Calculated properties

Q: What does PET-OMAD-S (machine-learned potential) give for Hf4RhCu (P4/mmm)?
A: The formation energy is -0.38 eV/atom.

Task: estimate the mBEEF result for Ni substituting for Ta in Ta (Im-3m) (1 in 32) (remark: doubtful: it includes the strain energy of another functional's geometry).
Answer: substitution energy 0.04 eV